Calculated properties

PbGe₃Si₈ (P3m1)
functional: r²SCAN
remark: doubtful; metallic, and in good metals electrons carry most of the heat; the lattice part leaves out scattering by electrons, so may be too high
average lattice thermal conductivity at 300 K: 27.29 W/mK
in-plane (⊥ c) lattice thermal conductivity at 300 K: 37.11 W/mK
c-axis lattice thermal conductivity at 300 K: 7.642 W/mK